monoclinic TiReMoS3Se3 (space group No. 8) | rVV10 | calculated bandgap energy 0.00 eV
MgZr6Bi2 (space group P-62m) | LDA | calculated bandgap energy 0.00 eV
tetragonal Mg3AuZn2 (space group No. 123) | WC | calculated bandgap energy 0.00 eV
(001) monoclinic CsZnBr3 surface (space group No. 12), 11.6 Å thick | HSE06 | calculated bandgap energy 5.28 eV